{"compound": "SiCl4* dissociation into SiCl3* and Cl* on Si-terminated TaSi2(10-12) with 15.7 preadsorbed F atoms per nm²", "system": "1.53 nm² cell", "method": "RPBE//rev-vdW-DF2", "remark": "the surface itself rearranges; the layer rearranges into a lower form than its reference; the layer has a lower arrangement that the search missed; the barrier may be far too high, as the path may not begin at the reactant's lowest pose; counts from the reactant's rearranged layer; the top may be too high, as its layer is in a higher form than the reactant's; the search may have missed a lower arrangement of the layer; may include a further rebuilding of the surface; the reactant is unbound in this method, so this means little", "activation barrier from the adsorbed reactant [eV]": 3.05}
{"compound": "MoO2Cl2* dissociation into MoOCl2* and O* on Si-terminated Mo3Si(110) with 14.8 preadsorbed H atoms per nm²", "system": "1.35 nm² cell", "method": "r2SCAN+rVV10//rev-vdW-DF2", "remark": "the same calculation in rev-vdW-DF2 missed its lab check on clean surfaces' barriers; the layer rearranges into a higher form than its reference, and a lower one may exist; an adsorbed state may be short-lived; a lower path, on which other bonds change too, may exist", "activation barrier from the adsorbed reactant [eV]": 0.99}
{"compound": "elementary step Co(CO)2(NO)* + * → Co(CO)2* + NO* on Co(0001)", "method": "optB88-vdW//rev-vdW-DF2", "remark": "the same calculation in rev-vdW-DF2 missed its lab check; a ligand is bound by another atom than usual", "activation barrier from the adsorbed reactant [eV]": 0.08}
{"compound": "CH3CH2OH(ads) → CH3CHOH(ads) + H(ads) on MeCp-covered Rh(111) (1.9 MeCp/nm²)", "system": "1.57 nm² cell", "method": "RPBE//rev-vdW-DF2", "remark": "the reactant is unbound in this method, so this means little", "activation barrier from the adsorbed reactant [eV]": 0.80}
{"compound": "the reaction SiH3CH3* → SiH2CH3* + H* on Co/Si-terminated CoSi(100) precovered with 3.2 Me-amd per nm²", "system": "1.56 nm² cell, Me-amd: N,N'-dimethylacetamidinate", "method": "r2SCAN+rVV10//rev-vdW-DF2", "remark": "the same calculation in rev-vdW-DF2 missed its lab check on clean surfaces' barriers; it may split as it lands; the layer has a lower arrangement that the search missed; the slab's lower magnetic state isn't used", "activation barrier from the adsorbed reactant [eV]": 0.70}
{"compound": "the reaction Ti(N(CH3)2)3(Cp)* → Ti(cyclo[CCHCHCHCH])(N(CH3)2)3* + H* on Si-terminated C54-TiSi2(111) precovered with 17.6 Ti per nm²", "system": "1.82 nm² cell", "method": "rev-vdW-DF2", "remark": "this method missed its lab check on clean surfaces' barriers; the program warned about an electronic state; an adsorbed state may be short-lived", "activation barrier from the adsorbed reactant [eV]": 0.19}
{"compound": "Nb(CH3)3Cl2* → Nb(CH3)2Cl2* + CH3* on Si-terminated NbSi2(10-12) with 13.7 preadsorbed Si atoms/nm²", "system": "1.53 nm² cell", "method": "optB88-vdW//rev-vdW-DF2", "remark": "the same calculation in rev-vdW-DF2 missed its lab check on clean surfaces' barriers; an adsorbed state may be short-lived; a ligand has nearly left the adsorbed molecule; the layer has a lower arrangement that the search missed; the barrier may be too high, as the path starts above the reactants' lowest state", "activation barrier from the adsorbed reactant [eV]": 0.67}
{"compound": "surface reaction SiF2CH3_ads → SiFCH3_ads + F_ads on Ti5Si3(0001), Si/Ti termination", "method": "rev-vdW-DF2", "remark": "this method missed its lab check; the program warned about an electronic state", "activation barrier from the adsorbed reactant [eV]": 1.09}